First-principles data

crystal & case & method & result \\
\hline
step SiH$_3$Cl* → SiH$_2$Cl* + H* on EtCp-precovered CoSi(100) (Co/Si termination, 1.9 EtCp nm⁻²) & 1.56 nm² cell & rev-vdW-DF2 & TS Si···H distance (bond cleavage) 2.60 Å; rigid-slab imaginary frequency at the first-order saddle point, given as a positive number 460 1/cm; net Bader charge of the adsorbate at the transition state -0.38 e; zero-point energy correction to the forward activation energy -0.07 eV \\
A-La$_2$O$_3$ & Si$_{\mathrm{La}}$-H$_{\mathrm{i}}$ associate, charge 0, Cs symmetry, local vibrational mode: the highest of 7 & HSE06 at r2SCAN's lattice & vibrational wavenumber in the harmonic approximation using a cell with 70 sites and a single k point 1089 1/cm \\